Calculated properties

## zinc-blende GaP (space group F-43m), Nb on Ga's site, charge +1, spin 1/2, about D2d symmetry, nucleus: P with 3 Ga at 2.39 to 2.41 Å and 1 Nb at 2.42 Å, 2.42 Å from the atom with the most spin, mean of 4 alike
DFT-HSE06 results
local spin population from Voronoi analysis: 0.005 electrons
s-orbital spin population in the atom's PAW sphere: -0.003 electrons
net p-electron spin within the atom's projector augmented-wave sphere: -0.019 electrons
d contribution to the site's PAW-sphere spin magnetisation: 0.008 electrons